| crystal | space group | case | theory | result |
|---|---|---|---|---|
| ordered InSe0.5S0.5 | P2/m, monoclinic | - | GGA-PBEsol | directionally averaged hole effective mass (harmonic mean) 0.278 mₑ; shear modulus (VRH average) 20.57 GPa; polycrystalline Young's modulus (Hill) 51.47 GPa; ν_VRH 0.251; polycrystalline P-wave velocity 3.251 km/s |
| NiPt3 | P4/mmm, tetragonal | ε_[001] = +0.8%, uniaxial | GGA-PBEsol | DOS within ~0.2 eV of EF 1.484 states/eV per atom; mean Fermi velocity ⟨vF⟩ 3.274 10⁵ m/s; spin polarisation in the vicinity of the Fermi level -23.06 %; largest atomic spin magnetic moment 0.804 Bohr magnetons; energy difference ΔE with respect to the unstrained lattice 0.395 meV per atom; axial stress under uniaxial loading (tensile positive) 1.302 GPa |
| BiScSb2S3Te3 | Pm, monoclinic | - | r²SCAN+D3(BJ) | calculated energy band gap 0.60 eV |
| AuPdSb4 | P4/mmm, tetragonal | - | HSE06 hybrid DFT | calculated energy band gap 0.00 eV |